{"compound": "YPd2Si2", "space_group": "I4/mmm", "system": "(100) surface, 8.2 Å film", "method": "r2SCAN", "remark": "doubtful", "density of electronic states g(E) within roughly 0.2 eV on either side of the Fermi level [states/eV per atom]": 0.539}
{"compound": "Cd2OSe", "space_group": "Cmc21", "method": "PBEsol", "density of electronic states g(E) within roughly 0.2 eV on either side of the Fermi level [states/eV per atom]": 0.065}